{"formula": "a-InGaZnO₄ (cooling rate 270 K/ps)", "case": "O atom (bonded to 3 In and 1 Zn; to 2 In and 2 Zn without the defect; 3.78 Å from the defect) at an O vacancy (charge +2; the missing O was bonded to 1 In, 1 Ga and 2 Zn; nearest metals Zn at 1.6 Å, In at 2.3 Å, Zn at 2.3 Å, Ga at 2.7 Å and In at 3.4 Å)", "xc": "LAK on r2SCAN geometries", "remark": "such values missed their lab check; a learned potential made the glass", "quadrupole coupling C_Q of ¹⁷O [MHz]": 3.01}